DFT results

crystal; case; theory; remark; change in electron barrier height on polarisation reversal (pointing away from the electrode minus towards it) [eV]
short-circuited capacitor of orthorhombic Pca2_1 Hf0.5Zr0.5O2(001) with TaN(001) electrodes; 8 cation monolayers, chemically ordered, rocksalt TaN epitaxially strained to the ferroelectric, atomically sharp interfaces, monodomain, P referenced to the Fm-3m fluorite phase; TASK on r2SCAN+rVV10 geometries; "the same calculation in r2SCAN+rVV10 missed its lab check; the electrode is strained by up to 6.9%; includes any change in the interface's bonding"; 0.45
a shorted capacitor of polar (Pca21) Hf0.5Zr0.5O2 (001) between N-ended VN(111) electrodes; 8 cation planes thick, ordered alloy, rock-salt VN strained to fit the film, abrupt single-domain model, polarization counted from cubic fluorite; LDA on r2SCAN+rVV10 geometries; "the same calculation in r2SCAN+rVV10 missed its lab check; an electrode reconstructed; sensitive to spin; includes any change in the interface's bonding"; -0.94
a shorted capacitor of wurtzite ZnO (0001) between Ru(0001) electrodes; 8 cation planes thick, hcp Ru strained to fit the film, abrupt single-domain model; RPBE on r2SCAN+rVV10 geometries; "the same calculation in r2SCAN+rVV10 missed its lab check; carriers spilled into the film in r2SCAN+rVV10, so barriers and fields reflect a pinned band edge, not the interface; includes any change in the interface's bonding"; -0.96
tetragonal P4mm KNbO3(001) ferroelectric capacitor with Al(001) electrodes under short-circuit boundary conditions; 16 cation planes thick, ending in NbO2 below and KO above, fcc Al strained to fit the film, abrupt single-domain model, at the top electrode; LDA on r2SCAN+rVV10 geometries; "the same calculation in r2SCAN+rVV10 missed its lab check; an electrode reconstructed; sensitive to the k-mesh; carriers spilled into the film in r2SCAN+rVV10, so barriers and fields reflect a pinned band edge, not the interface; includes any change in the interface's bonding"; 0.23